Si0.5Ge0.5(100)-(2×1), with one H on each dimer atom, B atom (in BCl2; bonded to 2 Cl, and to Si of the surface) of the adsorbed product of the step Si-H* + BCl3 → Si-BCl2* + HCl, coverage 0.82 per nm² / r2SCAN+rVV10 (remark: one random arrangement of the alloy; the product may have lower forms) / length of the B–Cl bond 1.75 angstrom / B(adsorbate)-Si(surface) bond distance 2.00 angstrom / height h above the top non-H atom of the adsorbate-free slab 1.8 angstrom